Task: estimate the r²SCAN+rVV10 result for the reaction Hf(MeCp)2Me(OMe) → C14H19HfO* + H* (by C-H scission; Hf(MeCp)2Me(OMe) = methoxo(methyl)bis(methylcyclopentadienyl)hafnium) at a full inhibitor layer of 3-hexyne (bound by hexyne → C6H9* + ½ H2; 3.2 per nm²), less one molecule per cell, on bare Ru(0001) (1.57 nm² cell).
Answer: net Bader charge of the reacting Ru atom at the TS 0.09 e, net Bader charge of the reacting C atom at the TS 0.49 e and net Bader charge of the reacting H atom at the TS -0.12 e

Task: estimate the r²SCAN+rVV10 result for the reaction WF6 → WF5* + F* (with further changes of bonds) on model Ru native oxide: disordered RuO2 overlayer on Ru(0001), 3.8 OH per nm² (simulation cell cross-section 1.57 nm²) (remark: one patch of a glass that a learned potential made).
Answer: net Bader charge of the reacting Ru atom at the TS 1.40 e, net Bader charge of the reacting W atom at the TS 3.42 e and net Bader charge of the reacting F atom at the TS -0.66 e

Q: What does r²SCAN+rVV10 give for the reaction RuO4 → RuO3* + O* at a full inhibitor layer of HCOOH (bound by HCOOH → CHO2* + ½ H2; 6.7 per nm²) on bare Cu(111) slab (simulation cell cross-section 1.48 nm²) (remark: a surface atom is drawn up, over an unknown barrier; an unconfirmed saddle; the inhibitors move aside, over an unknown barrier)?
A: The net Bader charge of the reacting Ru atom at the TS is 1.89 e and the net Bader charge of the reacting O atom at the TS is -1.05 e.

Task: estimate the r²SCAN+rVV10 result for the reaction Ru(EtCp)* + H2 → RuH* + EtCpH on AlN(0001), with NH2 on three in four of the top Al atoms and NH3 on the rest, carrying the product of N-H* + Ru(EtCp)2 → N-Ru(EtCp)* + EtCpH (simulation cell cross-section 1.00 nm²) (remark: the polar slab has an unscreened field; the precursor's own reaction is doubtful; the reference surface relaxed to a lower form).
Answer: net Bader charge of the reacting Ru atom at the TS 0.91 e

Task: estimate the r²SCAN+rVV10 result for the reaction Ru(PhEt)(Et-chd·H)* + H2 → Ru(Et-chd·H)(H2)* + PhEt (with further changes of bonds) on amorphous Al2O3 with 7.2 OH per nm², carrying the product of O-H* + Ru(PhEt)(Et-chd) → O-Ru(PhEt)(Et-chd·H)* (1.11 nm² cell) (remark: one patch of a glass that a learned potential made; the slab has a lower form).
Answer: net Bader charge of the reacting Ru atom at the TS 0.92 e

Q: What does r²SCAN+rVV10 give for the reaction O-Ru(EtCp)* + H2 → O-RuH* + EtCpH (co-reactant's ligand exchange; following O-H* + Ru(EtCp)(dmpd) → O-Ru(EtCp)* + Hdmpd; the grafted Ru is bonded to one O and one OH of the surface; dmpd = 2,4-dimethylpentadienyl) on alpha-cristobalite SiO2 (101) surface, single silanol coverage 4.9 /nm² (periodic surface cell, 1.63 nm²) (remark: the reference surface relaxed to a lower form; the saddle covers only part of the step)?
A: The net Bader charge of the reacting Ru atom at the saddle point is 0.90 e.

Task: estimate the r²SCAN+rVV10 result for the reaction RuO3(OH)* + H2 → RuHO2(OH)2* on Cu2O(100) with 5.6 bridging OH per nm² (a model of copper's native oxide), carrying the product of O-H* + RuO4 → O-RuO3(OH)* (simulation cell cross-section 1.43 nm²) (remark: the precursor's own reaction is doubtful).
Answer: net Bader charge of the reacting Ru atom at the TS 2.00 e and net Bader charge of the reacting O atom at the TS -0.98 e